crystal	case	method	remark	log10 of the equilibrium site occupancy (fraction of sites) by the intact molecule at 250 °C, neglecting reactions
amorphous HfO2 with 6.7 OH per nm²	H2O adsorbed on a full inhibitor layer of iodoethane (bound by EtI → C2H5* + I*; 1.7 per nm²), 1.19 nm² cell, gas at 10 Pa	transition-state theory on HSE06-D3(BJ)//r2SCAN+rVV10	r2SCAN+rVV10 missed its lab check on layers' densities and losses; one patch of a glass that a learned potential made	-5.5
bare Cu(111)	dicarbonyl(cyclopentadienyl)cobalt adsorbed on a full inhibitor layer of acetylacetone (enol) (bound by Hacac → C5H7O2* + ½ H2; 2.7 per nm²), less one molecule per cell,, 1.48 nm² cell, gas at 10 Pa	transition-state theory on r2SCAN+rVV10	not checked against measurements; the inhibitors move aside, over an unknown barrier; with estimated vibrations	-1.6